*SiCl$_3$OH → *SiCl$_2$OH + *Cl on t-WSi$_2$(112) (tetragonal phase, Si-terminated); harmonic transition-state theory on RPBE//rev-vdW-DF2 (remark: the reactant is unbound in this method, so this means little); log10 of the forward rate coefficient in s⁻¹ at 200 °C: 3.6; log10 of the forward rate coefficient in s⁻¹ at 300 °C: 5.1; log10 of the forward rate coefficient in s⁻¹ at 400 °C: 6.1
Ru(CH3C(CH)CHC(CH2)CH3)(EtCp) adsorbed on Ru(10-15); rev-vdW-DF2; net QTAIM charge on the adsorbate: -0.83 e; change in work function due to adsorption of one adsorbate per 1.69 nm²: -0.88 eV; highest unscaled harmonic adsorbate frequency ω$_{max}$: 3093 cm^-1
the gas-phase reaction GeH3(hmds) → GeH3 + hmds, hmds: bis(trimethylsilyl)amido; a collision-limit estimate on r2SCAN-D4//PBE0-D3(BJ) (remark: not checked against measurements); log10 of the upper limit to the high-pressure-limit rate constant (s⁻¹) at 200 °C: -17.8; log10 of the upper limit to the high-pressure-limit rate constant (s⁻¹) at 300 °C: -11.3; log10 of the upper limit to the high-pressure-limit rate constant (s⁻¹) at 400 °C: -6.8
the aqueous cleavage of the Ge-O bond of GeH2(SiH3)-OH (a cluster model of SiGe) by F⁻, 3 further explicit waters, etchant at 1 mol/L, associative path; LC-ωPBE-D3(BJ)/SMD//B3LYP-D4 (remark: this method missed its lab check); Gibbs free energy of the reactant complex relative to the separated reactants at 25 °C: 30.1 kJ/mol; relative Gibbs energy of intermediate 1 (adduct, 25 °C, separated reactants = 0): 50.9 kJ/mol; ΔG‡(TS2, H transfer) measured from the separated reactants at 25 °C: 73.0 kJ/mol; ΔG(separated reactants → adduct Int2) at 25 °C: 72.4 kJ/mol; G$_{rel}$ of the product complex (25 °C, reference: infinitely separated reactants): 51.4 kJ/mol